First-principles data

GGA-PBEsol run on Al₅N₂P₂As (R3m, No. 160) finished: second-order elastic constant C33 = 237.2 GPa, second-order elastic constant C44 = 37.58 GPa, Poisson's ratio (Hill) = 0.307, estimated Vickers hardness (empirical correlation) = 6.665 GPa, polycrystalline P-wave velocity = 7.251 km/s, polycrystalline transverse sound velocity = 3.824 km/s
BEEF-vdW run on BaBiAsO₆ (P312, No. 149) finished: second-order elastic constant C33 = 98.32 GPa, second-order elastic constant C44 = 30.36 GPa, Poisson's ratio (Hill) = 0.304, polycrystalline P-wave velocity = 4.673 km/s, polycrystalline transverse sound velocity = 2.482 km/s, Debye temperature derived from elastic moduli = 326.2 K
HSE run on CsCl3 (R-3m) finished: second-order elastic constant C33 = 30.09 GPa, second-order elastic constant C44 = 2.80 GPa, Poisson's ratio (Hill) = 0.304, polycrystalline P-wave velocity = 2.279 km/s, polycrystalline transverse sound velocity = 1.209 km/s, Debye temperature derived from elastic moduli = 124.0 K
GGA-PBEsol run on Zn₂STe (P3m1, No. 156) finished: second-order elastic constant C33 = 122.5 GPa, second-order elastic constant C44 = 21.65 GPa, Poisson's ratio (Hill) = 0.305, polycrystalline P-wave velocity = 4.321 km/s, polycrystalline transverse sound velocity = 2.287 km/s, Debye temperature derived from elastic moduli = 265.9 K
GGA-PBEsol run on CdCuOS (P4/nmm, No. 129) finished: second-order elastic constant C33 = 58.17 GPa, second-order elastic constant C44 = 4.69 GPa, Poisson's ratio (Hill) = 0.367
GGA-PBEsol run on Sc3IrGa2Al3 (P-62m) finished: second-order elastic constant C33 = 200.3 GPa, second-order elastic constant C44 = 94.97 GPa, Poisson's ratio (Hill) = 0.221, polycrystalline P-wave velocity = 6.001 km/s, polycrystalline transverse sound velocity = 3.590 km/s, Debye temperature derived from elastic moduli = 457.5 K
HSE run on Sc₃Au₂Zn (P4/mmm, No. 123) finished: second-order elastic constant C33 = 103.3 GPa, second-order elastic constant C44 = 62.61 GPa, Poisson's ratio (Hill) = 0.306, polycrystalline P-wave velocity = 4.192 km/s, polycrystalline transverse sound velocity = 2.218 km/s, Debye temperature derived from elastic moduli = 275.1 K
GGA-PBEsol run on Na₂GaAlO₄ (I4̄, No. 82) finished: second-order elastic constant C33 = 69.70 GPa, second-order elastic constant C44 = 58.07 GPa, Poisson's ratio (Hill) = 0.301, polycrystalline P-wave velocity = 5.973 km/s, polycrystalline transverse sound velocity = 3.185 km/s, Debye temperature derived from elastic moduli = 455.5 K